## α-cristobalite SiO$_2$(101) with a single-silanol density of 4.9 nm⁻², reaction O-SiH2(NEt2)* + NH2 → O-SiH2(NEtCHMe)* + NH3 (hydrogen abstraction by a radical; following O-H* + SiH2(NEt2)2 → O-SiH2(NEt2)* + HNEt2; the grafted Si is bonded to one O of the surface), periodic cell with a 1.63 nm² cross section
r2SCAN+rVV10 results
remark: not checked against measurements; depends by tenths of an eV on whether the radical is hydrogen-bonded; depends on whether the radical takes a hydrogen bond
barrier height ΔE‡ referenced to the adsorbed reactant state: 0.07 eV
transition-state energy relative to the separated reactants: -0.08 eV
back-reaction barrier from the surface-bound products: 0.77 eV
overall energy barrier including desorption (largest rise from any state to a subsequent one): 0.16 eV

## otherwise Cl-covered Si(001)-2×1, reaction Si3H8(g) → SiH(SiH3)2* + H* (dissociative adsorption) at the two atoms of one dimer (bare Si and bare Si), 2.36 nm² cell
rev-vdW-DF2//r2SCAN+rVV10 results
remark: r2SCAN+rVV10 missed its lab check on barriers
barrier height ΔE‡ referenced to the adsorbed reactant state: 0.25 eV
transition-state energy relative to the separated reactants: -0.55 eV
energy barrier in the reverse direction: 1.85 eV
overall activation energy (maximum energy increase from any state to any later state): 0.25 eV

## amorphous Si3N4 with 4.3 NH2 and 4.3 NH per nm², reaction N-H* + HfCp2Me2 → N-Hf(C5H5)2Me* + CH4 (HfCp2Me2 = bis(cyclopentadienyl)dimethylhafnium), 1.16 nm² cell
HSE06-D3(BJ)//r2SCAN+rVV10 results
remark: r2SCAN+rVV10 missed its lab check on barriers; its edge-sharing tetrahedra may be unusually reactive; one patch of a glass that a learned potential made; the slab has a lower form
transition-state energy relative to the adsorbed state: 0.91 eV
transition-state energy relative to the separated reactants: -0.07 eV

## otherwise H-covered Si0.5Ge0.5(001)-2×1, strained to the lattice of Si (−2.0%), reaction SiHCl3(g) → SiHCl2* + Cl* (dissociative adsorption) at the two atoms of one dimer (bare Si and bare Si), 2.36 nm² cell
ωB97M-V//r2SCAN+rVV10 results
remark: r2SCAN+rVV10 missed its lab check on barriers; one random arrangement of the alloy
forward reaction barrier from the adsorbed state: 0.28 eV
transition-state energy relative to the separated reactants: -0.25 eV
reverse barrier height E$_b$,rev: 2.33 eV
overall activation energy, largest rise from any state to a later one: 0.28 eV